TiPdGe in P-62m, +2.4% uniaxial strain along [0001], other dimensions held; PBEsol; electronic density of states near the Fermi level (within about 0.2 eV): 0.583 states/eV per atom; elastic strain energy: 5.827 meV per atom; applied uniaxial stress (σ > 0 for tension): 4.817 GPa
YbNiIn2 in Cmcm; r2SCAN (remark: doubtful); electronic density of states near the Fermi level (within about 0.2 eV): 2.376 states/eV per atom
PtSn in Pm-3m; LDA; electronic density of states near the Fermi level (within about 0.2 eV): 0.522 states/eV per atom; average band velocity magnitude at E_F: 7.462 10⁵ m/s
RhSbS in Pmn21, +1.5% uniaxial strain along [100]; PBEsol; electronic density of states near the Fermi level (within about 0.2 eV): 0.040 states/eV per atom; elastic strain energy: 1.681 meV per atom; applied uniaxial stress (σ > 0 for tension): 2.026 GPa
NbMoN2 in R-3m, at 3 GPa; optB88-vdW; electronic density of states near the Fermi level (within about 0.2 eV): 0.693 states/eV per atom; average band velocity magnitude at E_F: 5.053 10⁵ m/s
FeCo5Ga2 in I4/mmm, +2% uniaxial strain along [100], other dimensions held; PBEsol; electronic density of states near the Fermi level (within about 0.2 eV): 0.931 states/eV per atom; electron spin polarization in an energy window around E_F: -56.70 %; maximum atom-resolved spin moment: 2.718 μB; applied uniaxial stress (σ > 0 for tension): 6.442 GPa
TiRu7 in Fm-3m; LDA; electronic density of states near the Fermi level (within about 0.2 eV): 1.095 states/eV per atom
NbRu in P4/nmm; HSE06; electronic density of states near the Fermi level (within about 0.2 eV): 0.513 states/eV per atom
NbSnPtS6 in P3m1; LAK; electronic density of states near the Fermi level (within about 0.2 eV): 0.256 states/eV per atom
RuCoNiCu2Al5 in Amm2, -1.2% uniaxial strain along [001]; r2SCAN; electronic density of states near the Fermi level (within about 0.2 eV): 0.252 states/eV per atom; electron spin polarization in an energy window around E_F: 11.12 %; maximum atom-resolved spin moment: 0.735 μB
Ta4IrZn3 in Pmmm, on the lattice of Hf4IrZn3; r2SCAN; electronic density of states near the Fermi level (within about 0.2 eV): 0.954 states/eV per atom
ZrTa3Si3Ge in Pm; LDA; electronic density of states near the Fermi level (within about 0.2 eV): 0.548 states/eV per atom